{"formula": "gaseous AgCl⁻", "case": "doublet, anion of: silver monochloride", "xc": "ωB97X-D3(BJ)", "charge on the Ag atom from Hirshfeld population analysis (HPA) [e]": -0.38, "charge on the Cl atom from Hirshfeld population analysis (HPA) [e]": -0.62, "Hirshfeld spin on Ag": 0.93, "Hirshfeld spin on Cl": 0.07}
{"formula": "the gas-phase reaction SnH2Cl2 → SnH2Cl + Cl", "xc": "CCSD(T)//PBE0-D3(BJ)", "BDE_298 [kJ mol⁻¹]": 377.0}
{"formula": "monoclinic ZrHfO₄", "sg": "P2₁, No. 4", "case": "Siᵢ, ordered alloy", "xc": "HSE", "Si–O nearest-neighbour bond length for charge +4 [Å]": 1.75, "Si–O nearest-neighbour bond length for charge +2 [Å]": 1.72, "Si–O nearest-neighbour bond length for charge 0 [Å]": 1.71, "Si–O nearest-neighbour bond length for charge -2 [Å]": 1.76}
{"formula": "excess K atom in non-crystalline CaMgSi₂O₆", "case": "charge state +1, averaged over cells", "xc": "RPA on r2SCAN's orbitals", "remark": "not checked against measurements; a learned potential made the glass; from 1 of 2 cells", "r2SCAN-referenced change in the barrier to diffuse 10 Å away from the lowest site [eV]": 0.08}
{"formula": "clean Ge(001)-(2×1) under +1.5% biaxial strain", "case": "reaction Si2H6(g) → SiH3* + SiH3* (dissociative adsorption; the two halves go to facing atoms of two dimer rows) at whichever two nearby dimer atoms give the lowest path (bare Ge and bare Ge), in-plane supercell area 2.64 nm²", "xc": "r2SCAN+rVV10", "TS bond distance Si-Ge, shorter of the two bonds formed in the reaction [Å]": 2.55, "distance between Si and Ge at the transition state, the longer of two bonds the reaction forms [Å]": 3.05, "transition-state interatomic distance of the Si–Si bond broken in the reaction [Å]": 2.61, "lower bound on the imaginary frequency of the transition state [cm-1]": 92}
{"formula": "adsorbate-free GaN(101̄0) with one Al incorporated in the top layer at the closest like site not bonded to the reaction center", "case": "reaction NH3(g) → NH2* + H* (dissociative adsorption; NH2 goes to the Ga atom and H to the N atom) at two bonded surface atoms (bare Ga and bare N), in-plane supercell area 1.32 nm²", "xc": "rev-vdW-DF2//r2SCAN+rVV10", "remark": "r2SCAN+rVV10 missed its lab check on barriers; a higher saddle may lie on the way", "transition-state energy relative to the separated reactants [eV]": -0.67, "Ea,rev [eV]": 1.27}
{"formula": "amorphous phase of In-Ga-Zn-O with 5:1:3 cation stoichiometry", "case": "O atom (neighbours Zn at 1.98 Å (which has 4 O), In at 2.12 Å (5 O), In at 2.17 Å (5 O), In at 2.26 Å (6 O)), no defects, quench #4, broadening = 1 eV, energy calibrated to expt. ZnO peak", "xc": "r2SCAN with a full core hole", "remark": "not checked against measurements; a learned potential made the glass", "absolute height of the 1st of 3 peaks in the oxygen K-edge absorption spectrum [Mb]": 1.14, "peak absorption cross section at the oxygen K edge (2nd peak out of 3) [Mb]": 0.64, "O K-edge XANES peak cross-section (peak 3 of 3) [Mb]": 0.66}
{"formula": "zinc-blende SiC (3C, F-43m) with 6.25% As substitution on the Si sublattice (3.0×10²¹ dopants/cm³)", "case": "periodic charge-neutral doping, pristine r2SCAN lattice constants, SOC not included", "xc": "HSE06 on r2SCAN geometries", "remark": "this method missed its lab check", "computed change in Eg with doping (host-like valence edge to host-like conduction edge) [eV]": -0.074}
{"formula": "the gas-phase reaction TiBr4 → TiBr3 + Br", "xc": "ωB97M(2)//PBE0-D3(BJ)", "remark": "not checked against measurements", "heat of reaction, ΔH, at 298 K [kJ mol⁻¹]": 322.6}
{"formula": "β-Si₃N₄", "case": "P(Si)–C(Si) complex, charge +1, Cs symmetry, atom: the defect's C, with 3 N as neighbours", "xc": "r²SCAN", "highest single-atom vibrational wavenumber with all other atoms frozen [cm-1]": 1087, "Einstein wavenumber along the intermediate principal axis (all other atoms fixed) [cm-1]": 1022, "lowest vibrational wavenumber from the single-atom partial Hessian (all other atoms frozen) [cm-1]": 611}
{"formula": "2H-WS₂", "sg": "P6₃/mmc, No. 194", "case": "Ge(W)", "xc": "r2SCAN+rVV10 with HSE06 band edges", "remark": "such peaks were too low in GaN", "emission peak energy for radiative hole capture in charge state -2 [eV]": 0.89}
{"formula": "clean Rh(111)", "case": "C atom (bonded to H and 2 C, and to Rh of the surface; one of 2 alike) of intact adsorbed thiophene, adsorbate coverage of 1.01 per nm²", "xc": "RPBE ΔSCF on r2SCAN+rVV10 geometries", "remark": "its lab check passed, but had no case like this; at best metastable, as a reacted form is lower", "C 1s binding energy (referenced to the Fermi level, calibrated to one measured line) [eV]": 284.51}